{"formula": "Tl2HgSiTe4", "sg": "I-42m, tetragonal", "case": "(001) slab, slab thickness = 17.5 Å", "xc": "HSE06", "vacuum work function [eV]": 5.27}
{"formula": "Y4ScAg5", "sg": "P4/mmm, tetragonal", "case": "(101) slab, slab thickness = 10.3 Å", "xc": "HSE06", "vacuum work function [eV]": 3.46}
{"formula": "Cu2VS4", "case": "point defect As(S) in a sheet, 1/16 substitution", "xc": "vdW-DF-cx", "electronic DOS in a window of about ±0.4 eV centered on the Fermi energy [states/eV per atom]": 0.373}
{"formula": "ScHfP2", "sg": "R-3m, rhombohedral", "case": "(11-20) slab, slab thickness = 12.9 Å", "xc": "vdW-DF2", "remark": "doubtful: it includes the strain energy of another functional's geometry", "surface energy per unit area [J m-2]": 1.44}
{"formula": "HfZrS6", "sg": "Pm, monoclinic", "xc": "rev-vdW-DF2", "mean atomic volume [Å^3/atom]": 20.5}
{"formula": "CuHg2GaTe4", "sg": "I-42m, tetragonal", "case": "point defect P(Te), 1/16 substitution", "xc": "r2SCAN+D3(BJ)+SOC", "remark": "doubtful: it includes the strain energy of another functional's geometry", "ΔE_sub [eV]": 0.50}
{"formula": "RbHgF2Br", "sg": "P2_1/m, monoclinic", "xc": "r2SCAN+D3(BJ)-ATM", "calculated band gap [eV]": 2.82}
{"formula": "In3P2As", "sg": "P6_3mc, hexagonal", "case": "point defect V(P)⁰ (site 1 of 2), cell size N_atoms = 36", "xc": "MS2", "remark": "doubtful", "total spin moment per cell [Bohr magnetons]": 0.132, "largest atomic spin magnetic moment [Bohr magnetons]": 0.016}
{"formula": "ZnGaBi", "sg": "F-43m, cubic", "case": "(110) slab, slab thickness = 4.6 Å", "xc": "PBEsol", "average distance from each atom to its closest neighbor [Å]": 2.558, "height difference between the highest and lowest nuclei in the film [Å]": 3.031, "minimum nearest-neighbour distance [Å]": 2.447}
{"formula": "Nb3In", "sg": "Pm-3n", "case": "V substituting for In, 1 in 8", "xc": "r2SCAN", "electronic DOS in a window of about ±0.4 eV centered on the Fermi energy [states/eV per atom]": 1.134}
{"formula": "MnZn4Ga8", "sg": "Immm, orthorhombic", "xc": "r2SCAN", "remark": "doubtful: the cell and its end members may not have kept one structure", "formation energy referenced to the Im-3 phases of MnGa12 and MnZn12 [meV atom⁻¹]": -8.071}
{"formula": "TiNi2Si6", "sg": "P-3m1", "case": "neutral Si vacancy (next to 1 Ni, 3 Si and 3 Ti), 36-atom cell, from the pure elements", "xc": "r2SCAN", "formation enthalpy [eV]": 1.07}
{"formula": "SrPb4Se4S", "sg": "Immm, orthorhombic", "xc": "HSE06", "ΔEf [eV per atom]": -0.93}
{"formula": "ZrRh3Ge2", "sg": "P6_3/mmc, hexagonal", "xc": "LDA", "electronic DOS in a window of about ±0.4 eV centered on the Fermi energy [states/eV per atom]": 0.371}
{"formula": "ZrPd2Au", "sg": "I4/mmm", "case": "(100) surface, 4.0 Å film", "xc": "PBEsol+DMFT", "largest lasting magnetic moment of any d shell in the paramagnetic regime [Bohr magnetons]": 0.014, "max. d-shell μ_inst [Bohr magnetons]": 0.711, "quasi-particle mass in units of the bare band mass": 1.007}
{"formula": "rhombohedral perovskite BiAlO3", "case": "point defect Se(Bi), 1/8 substitution", "xc": "r2SCAN", "ΔE_sub [eV]": 4.39}
{"formula": "SrZn3", "sg": "Pmmn", "case": "Mg substituting for Zn (site 1 of 2), 16.7% Mg", "xc": "HSE03", "electronic DOS in a window of about ±0.4 eV centered on the Fermi energy [states/eV per atom]": 0.469}
{"formula": "Ti8In", "sg": "I4/mmm, tetragonal", "xc": "PBEsol", "electronic DOS in a window of about ±0.4 eV centered on the Fermi energy [states/eV per atom]": 1.304}
{"formula": "TaNbO5", "sg": "Pmc21", "xc": "r2SCAN", "avg. distance from Nb to its 5 NNs [Å]": 1.926}
{"formula": "TiVNi2Si3Ge", "sg": "C2/m, monoclinic", "xc": "MACE-MPA-0 (machine-learned potential)", "remark": "doubtful: it relaxed to a cell whose proportions differ from the given one's by over 8%", "mean atomic volume [Å^3/atom]": 12.6}
{"formula": "YAg5", "sg": "F-43m, cubic", "case": "point defect Y(Ag)⁰ (6-fold site), cell size N_atoms = 24", "xc": "vdW-DF-cx", "electronic DOS in a window of about ±0.4 eV centered on the Fermi energy [states/eV per atom]": 0.448}
{"formula": "YScPd4Sn2", "sg": "R-3m, rhombohedral", "case": "point defect Sb(Sn), 1/8 substitution", "xc": "HSE06", "ΔE_sub [eV]": -0.16}
{"formula": "PtTa2Se6", "sg": "C2/m, monoclinic", "case": "nanosheet, thickness 1 layer", "xc": "mBEEF", "remark": "doubtful: it includes the strain energy of another functional's geometry", "ΔEf [eV per atom]": -0.65}
{"formula": "ThOHCl", "sg": "R-3m", "xc": "rVV10", "calculated Eg^dir [eV]": 3.899}
{"formula": "V2MoAu", "sg": "P4/nmm, tetragonal", "case": "(001) slab, slab thickness = 12.3 Å", "xc": "BEEF-vdW", "electronic DOS in a window of about ±0.2 eV centered on the Fermi energy [states/eV per atom]": 0.962}
{"formula": "CaCoNiSi2", "sg": "I-4m2, tetragonal", "case": "point defect V(Ca)⁰, cell size N_atoms = 25", "xc": "r2SCAN+rVV10", "electronic DOS in a window of about ±0.4 eV centered on the Fermi energy [states/eV per atom]": 0.600}
{"formula": "Co3Zn", "sg": "R-3m, rhombohedral", "case": "(10-10) slab, slab thickness = 5.1 Å", "xc": "r2SCAN", "electronic DOS in a window of about ±0.2 eV centered on the Fermi energy [states/eV per atom]": 0.671, "spin polarisation near the Fermi level [%]": -55.41, "largest atomic spin magnetic moment [Bohr magnetons]": 2.081}
{"formula": "Zn2In4Se7S", "sg": "Pm, monoclinic", "xc": "MACE-MPA-0+D3(BJ) (machine-learned potential)", "ΔEf [eV per atom]": -0.54}
{"formula": "Sr3AsClBr2", "sg": "P4/mmm", "case": "neutral Cl-on-Br antisite, 28-atom cell", "xc": "HSE06", "calculated largest gap near EF [eV]": 2.325, "calculated energy of the lowest unoccupied state relative to the highest occupied state [eV]": 2.325}
{"formula": "Sc4Co2Au", "sg": "R-3m, rhombohedral", "case": "(0001) slab, slab thickness = 7.1 Å", "xc": "PBEsol", "calculated band gap [eV]": 0.00}
{"formula": "La2GeI2", "sg": "P-3m1", "case": "sheet, 3 layers", "xc": "r2SCAN+rVV10", "electron affinity [eV]": 4.50}
{"formula": "Hf2ZrCN2", "sg": "Immm, orthorhombic", "xc": "PET-OMat-S (machine-learned potential)", "B0 [GPa]": 241}